Simulation summary

Mg6MnO8 [Fm-3m] by r2SCAN+U => enthalpy of formation -2.85 eV per atom
Li15Mg3N7 [P3m1] by r2SCAN => enthalpy of formation -0.55 eV per atom
ordered In₀.₅Ga₀.₅S [R3m] by r2SCAN+rVV10 => enthalpy of formation -0.70 eV per atom
Ti30WMo6N39 [P1] by r2SCAN => enthalpy of formation -1.64 eV per atom
Sr5Ru3H16 [Imm2] by r2SCAN => enthalpy of formation -0.60 eV per atom
SrSn₃F₁₂ [P1̄] by r2SCAN => enthalpy of formation -2.96 eV per atom
Rh₃Cu [P4/nmm] by r2SCAN => enthalpy of formation 0.02 eV per atom
VGeSi [P3₂12] by r2SCAN => enthalpy of formation -0.26 eV per atom